Computed values

## t-HfO2, +1.5% shear, axes [100] and [001]
PET-OMAD-S (machine-learned potential) results
strain energy: 0.209 meV per atom
τ: 0.408 GPa

## Ag2Sc [I4/mmm], uniaxial strain ∥ [110]: +1.5%, transverse dimensions constant
PET-OMat-S (machine-learned potential) results
strain energy: 1.963 meV per atom
uniaxial stress (tension positive): 2.208 GPa